Computed values

Compound  Symmetry  System  Theory  Magnetic moment [μB/atom]
As1 Eu1 I1 Sr1  R3m, rhombohedral  strained +2.25% in shear between [1$\bar{1}$00] and [0001]  r²SCAN  1.8
GdGaGe  P-6m2  -  PBE  2.3
Co1 Mn1 Ni2  Pmmm, orthorhombic  uniaxial [100] strain of -3.6%, laterally clamped  WC  0.0
Al1 La2 Mn1 O6  C2/m, monoclinic  -  PBEsol  0.4
Cr1 F18 Li6 V2  C2/m, monoclinic  -  PBE+U  0.1
TiVO4  I-4m2  +2% biaxial strain in the (110) plane  PBEsol  0.2
Ba2 F1 Mn1 O3  P4/nmm, tetragonal  -  r²SCAN  0.6
NiBr$_{2}$ (nickel(II) bromide)  R$\bar{3}$m, rhombohedral  -  r²SCAN  0.7